[r2SCAN on HSE06 geometries] monoclinic ZrO2 (P21/c), Zr-site Co, charge -1, spin 2, about C1 symmetry, nucleus: O with 3 Zr at 2.12 to 2.25 Å and 1 Co at 2.30 Å, 2.3 Å from the atom with the most spin: ¹⁷O quadrupole coupling constant = -1.06 MHz, spin density integrated over the atom's Voronoi cell = 0.058 electrons
[a collision-limit estimate on PBE0-D3(BJ)] gas-phase reaction LaCp2(SiH3) → LaCp2 + SiH3 (remark: not checked against measurements): log10 of an upper bound on the high-pressure rate constant in s⁻¹ at 200 °C = -9.0, log10 of an upper bound on the high-pressure rate constant in s⁻¹ at 300 °C = -4.2, log10 of an upper bound on the high-pressure rate constant in s⁻¹ at 400 °C = -0.9
[HISS + one-dimensional multiphonon theory with HSE06 coupling] cubic diamond (C), defect pair of substitutional Al and H in an interstitial position, M_tot = 1 μ_B at q = -1, M_tot = 0 μ_B at q = -2 (remark: the pair isn't bound at some charges; such values missed their lab check badly, and real capture can be far faster): σn (direct multiphonon, 300 K, q = -1) = 2e-19 cm²
[HSE] interstitial O near the SiO2/4H-SiC interfaces on both polar faces (model 3), 0.1 Å into the 4H-SiC from interface 1, the Si face, (0001), of 4H-SiC against SiO2, bonded to 1 C + 1 Si at charge 0 (remark: one site in one model; shallow levels aren't counted): stable charge state across the 4H-SiC band gap = 0.00 e